Computed values

monoclinic La-Ag-Zn compound La<sub>8</sub>Ag<sub>2</sub>Zn (space group C2/m, monoclinic) was studied in DFT (r2SCAN), where its principal EFG component V<sub>zz</sub> at the Ag site equals 8.83 ×10²¹ V/m², its electric field gradient asymmetry η at the silver nucleus equals 0.55, its principal EFG component V<sub>zz</sub> at the Zn site equals -1.26 ×10²¹ V/m², its electric field gradient asymmetry η at the zinc nucleus equals 0.48, its size of the Zn NMR quadrupolar coupling C<sub>Q</sub> equals 3.71 MHz and its frequency of the uppermost Zn NQR line equals 1.07 MHz.
rhombohedral scandium tantalum oxide (Sc<sub>6</sub>TaO<sub>12</sub>) (space group R-3, rhombohedral) was studied in DFT (r2SCAN), where its total magnetic moment per atom equals 0.1 μB per atom.
Ir4Al8B (space group I41/acd) was studied in DFT (r2SCAN), where its ΔH<sub>f</sub> equals -0.8 eV per atom.
Within DFT (r2SCAN), orthorhombic strontium copper oxide (Sr<sub>2</sub>Cu<sub>3</sub>O<sub>5</sub>) (space group Immm, orthorhombic) is found to have a largest sphere-integrated spin magnetisation of 0.52 μ_B.
Within hybrid DFT (HSE06), monoclinic strontium niobium molybdenum oxide (Sr<sub>2</sub>NbMoO<sub>6</sub>) (space group P2<sub>1</sub>/c, monoclinic) is found to have a calculated band gap of 1.4 eV.
Within DFT (r2SCAN), tetragonal Ba-Ce-Pb compound BaCePb (space group P4/nmm, tetragonal) is found to have a DOS at E<sub>F</sub> with SOC of 0.60 per eV per atom.
trigonal barium calcium osmium oxide (BaCaOsO<sub>6</sub>) (space group P312, trigonal) was studied in DFT (r2SCAN), where its density of states effective mass for electrons equals 1.5 m_e, its N<sub>C</sub> (300 K) equals 4.4e+19 cm⁻³, its energy offset of the second conduction band from the first equals 0.29 eV, its valence-band hole effective mass equals 4.3 m_e, its hole DOS mass m<sub>dh</sub> equals 3.9 m_e and its effective valence band density of states (300 K) equals 1.9e+20 cm⁻³.
orthorhombic hafnium platinum silicide (HfPtSi) (space group Pnma, orthorhombic) was studied in DFT (r2SCAN), where its small-sphere absorption in water over the 400–700 nm range equals 12 μm²/μm³ and its small-sphere absorption in water over the 700–1350 nm range equals 2.9 μm²/μm³.